Calculated properties

Within r2SCAN, hexagonal Mo2NbZrS8 (P-6m2, hexagonal) is found to have an electronic DOS in a window of about ±0.4 eV centered on the Fermi energy of 0.274 states/eV per atom. Within r²SCAN+D3(BJ), triclinic MoV2Se6 (P1, triclinic) (Cm order) is found to have an electronic DOS in a window of about ±0.4 eV centered on the Fermi energy of 0.407 states/eV per atom and an energy difference ΔE with respect to the C2/m ordered configuration of 10.61 meV/atom. monoclinic Zn3Ni7 (C2/m, monoclinic) (no spin) was studied in HSE06, where its electronic DOS in a window of about ±0.4 eV centered on the Fermi energy equals 0.645 states/eV per atom. Within vdW-DF2, orthorhombic Fe4La2AsPN2 (Amm2, orthorhombic) (spins ferromagnetic) is found to have an electronic DOS in a window of about ±0.4 eV centered on the Fermi energy of 0.995 states/eV per atom and a maximum spin magnetic moment on a single atom of 0.000 Bohr magnetons. Within rSCAN, HfZr2PdNi3As4 (Pm) is found to have an electronic DOS in a window of about ±0.4 eV centered on the Fermi energy of 0.316 states/eV per atom. Within PBEsol, Y8InSb3Te4 (R-3m) is found to have an electronic DOS in a window of about ±0.4 eV centered on the Fermi energy of 0.361 states/eV per atom. tetragonal AlIr6Co (P4/mmm, tetragonal) was studied in r2SCAN, where its electronic DOS in a window of about ±0.4 eV centered on the Fermi energy equals 0.748 states/eV per atom. Within optB88-vdW, orthorhombic Zr3Ge4 (Cmcm, orthorhombic) is found to have an electronic DOS in a window of about ±0.4 eV centered on the Fermi energy of 0.430 states/eV per atom. Within r2SCAN, tetragonal Ti3Y5N8 (I4/mmm, tetragonal) (C2/m order with 58% unlike pairs) is found to have an electronic DOS in a window of about ±0.4 eV centered on the Fermi energy of 0.277 states/eV per atom and an energy difference ΔE with respect to the R-3m ordered configuration of 72.07 meV/atom. rhombohedral Sc7AlN8 (R-3m, rhombohedral) was studied in PBEsol, where its electronic DOS in a window of about ±0.4 eV centered on the Fermi energy equals 0.036 states/eV per atom. tetragonal Co12NbTaTi2 (P4/mmm, tetragonal) (+1.6% uniaxial strain along [100], other dimensions held) was studied in MS1, where its electronic DOS in a window of about ±0.4 eV centered on the Fermi energy equals 0.652 states/eV per atom. monoclinic Mo3TaSe6Te2 (Cm, monoclinic) (-1% uniaxial strain along [100]) was studied in r²SCAN+D3(BJ), where its electronic DOS in a window of about ±0.4 eV centered on the Fermi energy equals 0.353 states/eV per atom, its ΔE vs. the undeformed cell equals 0.278 meV/atom and its stress along the uniaxial loading direction (positive for tension) equals -0.502 GPa. Within HSE06, cubic GaCoRuTa (P-43m, cubic) is found to have an electronic DOS in a window of about ±0.4 eV centered on the Fermi energy of 0.204 states/eV per atom, a spin polarization near EF of 93.27 % and a maximum spin magnetic moment on a single atom of 1.493 Bohr magnetons. orthorhombic SnCuPd2 (Pmmm, orthorhombic) (at 4 GPa) was studied in optB86b-vdW, where its electronic DOS in a window of about ±0.4 eV centered on the Fermi energy equals 0.460 states/eV per atom. Within PBEsol, trigonal Cu5MgS5Se (P3m1, trigonal) is found to have an electronic DOS in a window of about ±0.4 eV centered on the Fermi energy of 0.655 states/eV per atom. Within LDA, FePt4PdAs (P4/mmm) is found to have an electronic DOS in a window of about ±0.4 eV centered on the Fermi energy of 0.582 states/eV per atom and a maximum spin magnetic moment on a single atom of 3.361 Bohr magnetons.